Calculated properties

crystal & space group & case & theory & remark & result \\
\hline
alpha-quartz O2Si & #154 & Al_Si–Mg_Si pair, lowest-energy structure taken separately for each charge & DFT-HSE06 & the pair may not be bound; not checked against measurements & charge-state -2 relaxation volume, Fermi level pinned to the valence band edge 25.7 Å³; V_rel (q = -2, EF = CBM) -8.0 Å³ \\
c-In2O3 & - & Ga_In–O_i pair, lowest-energy structure taken separately for each charge & DFT-r2SCAN & not checked against measurements & charge-state +2 relaxation volume, Fermi level pinned to the valence band edge 6.5 Å³; V_rel (q = +2, EF = CBM) 17.3 Å³; minimum dE_f/dε over defect orientations for biaxial tensile strain in the (001) plane, q = +2, EF at the VBM -138 meV/%; (dE_f/dε_∥)_max over orientations, (001) biaxial strain, tension positive, q = +2, EF = E_VBM 63 meV/%; strain derivative of the defect formation energy for uniaxial stress along [110] (tensile strain positive), charge state +2, EF at the VBM, minimum over defect orientations -69 meV/%; max. dE_f/dε over orientations (uniaxial stress ∥ [110], tensile ε > 0, q = +2, EF = E_VBM) 39 meV/% \\
alpha-Al2O3 & #167 & C_O–N_O pair, lowest-energy structure taken separately for each charge & DD-r2SCAN & not checked against measurements & charge-state -1 relaxation volume, Fermi level pinned to the valence band edge 7.5 Å³; V_rel (q = -1, EF = CBM) -0.6 Å³; strain derivative of the defect formation energy, dE_f/dε, for biaxial tension in the (001) plane, q = -1, EF at the VBM -371 meV/%; strain derivative of the defect formation energy for uniaxial stress along [100] (tensile strain positive), charge state -1, EF at the VBM, minimum over defect orientations -169 meV/%; max. dE_f/dε over orientations (uniaxial stress ∥ [100], tensile ε > 0, q = -1, EF = E_VBM) -81 meV/% \\
ordered Hf0.5Zr0.5O2 & #7 & Ga_Hf–W_Hf pair, atomically ordered alloy, global-minimum geometry for each charge state q & DD-r2SCAN & not checked against measurements & charge-state -1 relaxation volume, Fermi level pinned to the valence band edge -3.1 Å³; V_rel (q = -1, EF = CBM) -5.3 Å³ \\
fcc Co & - & Cd_Co & RPBE & this method missed its lab check & Ω_rel 8.9 Å³; dE_f/dε for biaxial strain in the (111) plane, tension positive -154 meV/%; slope of defect formation energy vs. axial tensile strain, uniaxial stress in the [100] direction -28 meV/% \\
Si2Ti & #63 & Ar at a vacancy trap on the Ti sublattice, 10 Si and 2 Ti around the argon atom & DFT-r2SCAN & rough, from a coarse k-mesh & Ω_rel 15.7 Å³ \\
wurtzite BeO & #186 & Li_Be–Li_Be pair, lowest-energy structure taken separately for each charge & DD-r2SCAN & not checked against measurements & charge-state -1 relaxation volume, Fermi level pinned to the valence band edge 9.8 Å³; V_rel (q = -1, EF = CBM) 1.7 Å³; strain derivative of the defect formation energy, dE_f/dε, for biaxial tension in the (001) plane, q = -1, EF at the VBM -363 meV/%; strain derivative of the defect formation energy for uniaxial stress along [100] (tensile strain positive), charge state -1, EF at the VBM, minimum over defect orientations -142 meV/%; max. dE_f/dε over orientations (uniaxial stress ∥ [100], tensile ε > 0, q = -1, EF = E_VBM) -134 meV/% \\
Al3Nb & #139 & P at a vacancy trap on the Nb sublattice, P at a site neighboring 8 Al & DFT-r2SCAN & rough, from a coarse k-mesh & Ω_rel 5.5 Å³ \\
GaSb & - & Zn_Ga–H_i pair, lowest-energy structure taken separately for each charge & DFT-HSE06 & not checked against measurements & V_rel (q = 0) 11.8 Å³; formation energy sensitivity to equibiaxial tensile strain in the (001) plane for the defect with charge 0, ∂E_form/∂ε -46 meV/%; strain sensitivity of the defect formation energy under [110] uniaxial tensile stress, signed minimum over orientations (q = 0) -27 meV/%; strain derivative of the defect formation energy for uniaxial stress along [110] (tensile strain positive), charge state 0, maximum over defect orientations -18 meV/% \\
zinc-blende AlAs & F-43m & Te on As's site, in its lowest form at each charge & DFT-r2SCAN & not checked against measurements & charge-state +1 relaxation volume, Fermi level pinned to the valence band edge 11.6 Å³; V_rel (q = +1, EF = CBM) 8.5 Å³; strain derivative of the defect formation energy, dE_f/dε, for biaxial tension in the (001) plane, q = +1, EF at the VBM -58 meV/%; slope of defect formation energy vs. tensile strain, uniaxial stress along [110], charge +1, Fermi level at the valence band edge -28 meV/% \\
monoclinic HfO2 & - & In_Hf–N_O pair, lowest-energy structure taken separately for each charge & DFT-HSE06 & not checked against measurements & charge-state +3 relaxation volume, Fermi level pinned to the valence band edge 9.3 Å³; V_rel (q = +3, EF = CBM) 9.5 Å³ \\
C-type O3Sc2 & - & N_O–N_O pair, lowest-energy structure taken separately for each charge & DFT-r2SCAN & not checked against measurements & charge-state +2 relaxation volume, Fermi level pinned to the valence band edge 6.6 Å³; V_rel (q = +2, EF = CBM) 9.2 Å³ \\